DFT results

compound	system	functional	remark	oxygen-17 quadrupolar coupling C_Q [MHz]
InGaZnO4 in a low-density amorphous state at 5.53 g/cm³	O atom (bonded to 2 Ga and 1 Zn at 1.83 to 1.93 Å), quenched structure 3, no defects	LAK on r2SCAN geometries	such values missed their lab check; a learned potential made the glass	4.40